First-principles data

At the r2SCAN meta-GGA level, La4O (Pm-3m) (-2.4% biaxial strain in (110), no Poisson relaxation) (remark: without LO-TO splitting) shows a highest Γ-point phonon frequency of 296 cm-1. According to DFT (PBEsol), Ta5Zr (Cmmm) (on the lattice of Ta5Nb) (remark: without LO-TO splitting) has a highest Γ-point phonon frequency of 191 cm-1.